Simulation summary

crystal  space group  system  method  remark  result
LaNiAgGa  R3m  cell parameters taken from LaNiCuGa  r2SCAN  -  mean distance to the closest neighbouring atom 2.630 Å; ⟨d_NN⟩ (Ag site, 10-fold coordination) 2.823 Å
ZrTiGe₂O₈  Immm  -  HSE06  -  theoretical electronic band gap 3.15 eV
Mg₂ZnCd₂O₅  Imm2  -  r²SCAN+D3(BJ)-ATM  doubtful  orientationally averaged electronic relative permittivity ε_r,∞ 4.141; polarization-averaged long-wavelength refractive index 2.035
In₄SbAs₃  Pm3̄m  -  SCAN+rVV10  -  volume 23.9 Å^3/atom